Simulation summary

Task: estimate the DFT (PBEsol) result for LiBiTi2O6 [R3, rhombohedral].
Answer: lattice constant a 5.364 Å, unit-cell edge length c 13.60 Å, ρ_calc 5.993 g/cm3 and avg. NN distance r_NN 1.940 Å

Q: What does DFT (PBEsol) give for an ultrathin sheet of CaMg2I6?
A: The lattice constant a is 4.215 Å, the lattice parameter b is 22.08 Å, the avg. NN distance r_NN is 2.936 Å and the thickness excluding van der Waals radii is 3.524 Å.

Task: estimate the DFT-LDA result for In2GaAlO6 [P-6m2] (+1.5% uniaxial strain along [11-20]).
Answer: mean atomic volume 11.0 A^3/atom

Q: What does vdW-DF-C09 give for B2 MgAg [Pm-3m] (at 2 GPa)?
A: The DOS within ~0.2 eV of E_F is 0.269 states/eV per atom and the average v_F is 13.47 10⁵ m/s.

Q: What does Stillinger-Weber (force field) give for zinc-blende HgSe [F-43m] (+2.4% biaxial strain in the (001) plane, other dimensions held)?
A: The strain energy E_s is 10.96 meV per atom and the average in-plane stress (σ_xx + σ_yy)/2 (tensile > 0) is 2.489 GPa.

Task: estimate the DFT (PBEsol) result for L12 Pt3Cd.
Answer: mean atomic volume 15.8 A^3/atom

Task: estimate the PBE0@PBE result for hexagonal lanthanum sesquioxide [P-3m1, trigonal] (biaxially strained by -1% in the (0001) plane) (remark: doubtful: the step to a band edge, which was taken from another method's bands, may not hold here).
Answer: theoretical E_gap 6.54 eV
Experimentally, unstrained La2O3 (P-3m1) has a band gap of 6.0 eV.

Q: What does DFT-LDA give for Fe7Ni [C2/m, monoclinic] (biaxially strained by -1% in the (001) plane)?
A: The mean atomic volume is 10.3 A^3/atom.

Q: What does DFT (PBEsol) give for hexagonal antiperovskite NaBa3N (biaxially strained by -3% in the (10-10) plane)?
A: The mean atomic volume is 40.0 A^3/atom.

Q: What does LAK give for ordered Mg0.5Cd0.5S [P3m1, trigonal] (-3% [11-20] uniaxial strain)?
A: The theoretical E_gap is 2.82 eV.

Task: estimate the DFT (PBEsol) result for ordered Cd0.25Hg0.25Zn0.5Se [P3m1, trigonal] (P3m1-ordered, unlike-pair fraction 10%).
Answer: ρ_calc 6.199 g/cm3, avg. NN distance r_NN 2.514 Å, lattice constant a 4.138 Å and unit-cell edge length c 27.44 Å

Task: estimate the DFT (PBEsol) result for BaCaTiO4 [I4mm, tetragonal].
Answer: lattice constant a 3.908 Å, unit-cell edge length c 12.69 Å, ρ_calc 4.958 g/cm3, avg. NN distance r_NN 2.119 Å, shortest center-to-vertex distance in the Ba coordination polyhedron 2.501 Å and first-shell Ba bond distance (max.) 2.790 Å